crystal  symmetry  case  functional  result
Cs2TeO4  I4/mmm  -  DFT-LDA  relative permittivity ε$_{r}$ (electronic contribution, averaged over directions) 4.081; mean long-wavelength refractive index 2.020; n$_{e}$ − n$_{o}$ -0.214
CsRbNaAlH$_{6}$  F-43m  (001) biaxial strain, ε = -1%  r²SCAN  static ε$_{r}$ 8
SnZnS2  P3m1  -  N12-SX  computed bandgap 1.6 eV
GePb$_{8}$C  R3m  -  HSE  DOS within ~0.2 eV of E$_{F}$ 0.273 states/eV per atom